Compound & Space group & Theory & net spin moment [μB/atom] \\
\hline
monoclinic La7Nb16N32 & Cm & r2SCAN & 0.0 \\
layered perovskite Sr2MoO4 & I4/mmm & r2SCAN & 0.0 \\
rhombohedral PtTe & R-3m & r2SCAN+rVV10 & 0.0 \\
monoclinic TlCa15ScSi7O32 & Pm & PBE0 & 0.0 \\